First-principles data

When L21 TiFe2Al is calculated with WC, the magnetic moment per atom is 0.23 μB per atom. Experiment gives TiFe2Al (phase not stated) a saturation moment per atom of 0.0275 μB (4.2 K).
When triclinic Li2ReBr4Cl2 [P-1] is calculated with BEEF-vdW (remark: not the ground state), the magnetic moment per atom is 0.33 μB per atom.
We ran DFT (r2SCAN) on BiFeB2O6 [R-3] (on the lattice of YFeB2O6) and found that its magnetic moment per atom is 0.50 μB per atom.
We ran PBEsol+SOC on Na2MoBr6 [R-3] (-3% uniaxial strain along [11-20]) and found that its magnetic moment per atom is 0.22 μB per atom.